Simulation summary

Formula, System, Functional, Remark, Result
low-cristobalite SiO2 (101) facet terminated by single silanols at 4.9/nm², "Hf atom (in C6H17HfN2O; bonded to O and 2 N, and to 2 O of the surface) of the adsorbed product of the step O-Hf(NEtMe)3* + H2O → O-Hf(NEtMe)2(OH)* + HNEtMe (earlier: Hf(NEtMe)4 binds at O-H and loses NEtMe as HNEtMe), areal coverage of 0.61 per square nanometer", HSE06 ΔSCF on r²SCAN+rVV10 geometries, "its lab check passed, but had no case like this; its calibration, in a metal, may not carry over; the product may have lower forms; less sure for a transition metal in a compound", "Hf 4f7/2 core-level binding energy (CLBE, from the surface's pre-adsorption vacuum level, aligned to one measured peak) 21.16 eV"
"hydroxylated monoclinic HfO2(-111), with 2.3 terminal OH and 2.3 bridging OH per nm²", "surface Hf atom (bonded to 6 O and H; 1.6 Å below the adsorbate-free surface's top heavy atom; one of 2 alike) beside intact adsorbed SiH3(NiPr2), coverage 0.76 per nm²", r²SCAN ΔSCF on r²SCAN+rVV10 geometries, "its lab check passed, but had no case like this; its calibration, in a metal, may not carry over; less sure for a transition metal in a compound", "Hf 4f7/2 core-level binding energy (CLBE, from the surface's pre-adsorption vacuum level, aligned to one measured peak) 21.38 eV"
clean (111) surface of iridium, "Hf atom (in HfI3; bonded to 3 I, and to 3 Ir of the surface) of reacted HfI4 (split into HfI3 (on Ir) and I (on Ir)), areal coverage of 0.98 per square nanometer", r²SCAN ΔSCF on r²SCAN+rVV10 geometries, "its lab check passed, but had no case like this; its calibration, in a metal, may not carry over; other products may be lower; less sure for a transition metal in a compound", binding energy E_b of the hafnium 4f7/2 level with respect to the Fermi energy after calibration to one experimental line 15.40 eV
"α-Al2O3 (0001) (hydroxylated, bridging OH: 15.3 nm⁻²)", "Hf atom (in Br3Hf; bonded to 3 Br, and to 3 O of the surface) of the adsorbed product of the step O-H* + HfBr4 → O-HfBr3* + HBr, areal coverage of 0.73 per square nanometer", HSE06 ΔSCF on r²SCAN+rVV10 geometries, "its lab check passed, but had no case like this; its calibration, in a metal, may not carry over; the product may have lower forms; less sure for a transition metal in a compound", "Hf 4f7/2 core-level binding energy (CLBE, from the surface's pre-adsorption vacuum level, aligned to one measured peak) 21.03 eV"